First-principles data

Formula	Case	Theory	Minimum La-Mo distance from the solute [Å]	Bader charge on the La solute atom [e]	Lanthanum solute atomic volume from Voronoi analysis [Å³]
La at the Σ7 (321)[-111] symmetric tilt grain boundary in bcc Mo	most stable site, one solute atom per 0.93 nm²	r2SCAN	2.77	0.85	20.7